amorphous Ni0.5Ta0.3B0.2
functional: DFT (r2SCAN)
remark: a learned potential made the glass; this method failed its lab check
total thermal conductivity λ at T = 600 K: 8.72 W/mK